DFT results

ZrLi₂RbKTe₄ (space group No. 3) / TASK (remark: doubtful) / effective mass of electrons: 1.57 m₀
CuNa₂CsO₂ (space group No. 139) / PBEsol / effective mass of electrons: 0.53 m₀
Na2CdBr4 (space group Cmmm) / PBEsol / effective mass of electrons: 0.36 m₀
ScYCO (space group No. 186) / MS-B86bl / effective mass of electrons: 0.81 m₀
Sn3PbO6 (space group R3) / r2SCAN (remark: doubtful) / effective mass of electrons: 2.79 m₀
Ba₂Te₂SeS (space group No. 1) / PBEsol (remark: doubtful: the gap is so narrow that the bands may be inverted) / effective mass of electrons: 0.05 m₀
K₂CsI₃ (space group No. 164) / PBEsol / effective mass of electrons: 0.33 m₀
Zn5S4Te (space group I-4m2) / HSE06 / effective mass of electrons: 0.18 m₀
TlY₂CsTe₄ (space group No. 187) / PBEsol / effective mass of electrons: 0.49 m₀
MgInAlO4 (space group R3m) / r2SCAN+rVV10 / effective mass of electrons: 0.32 m₀
PbCd₃SeTe₃ (space group No. 160) / LDA / effective mass of electrons: 0.18 m₀
Ba₃SiSe₅ (space group No. 140) / r2SCAN+D3(BJ) / effective mass of electrons: 0.51 m₀
IrNbSi (space group No. 216) / PBEsol / effective mass of electrons: 0.20 m₀
Rb3RhF6 (space group R-3) / TASK (remark: doubtful) / effective mass of electrons: 4.88 m₀
RuTiO₃ (space group No. 148) / r2SCAN / effective mass of electrons: 1.06 m₀
Al₂Cd₃Se₆ (space group No. 146) / r2SCAN+D4 / effective mass of electrons: 0.18 m₀